Simulation summary

Rb5InBr6 (space group C2/m)
functional: r2SCAN+rVV10
energy above hull: 21 meV/atom
cohesive energy: 3.07 eV/atom
density: 3.60 g/cm³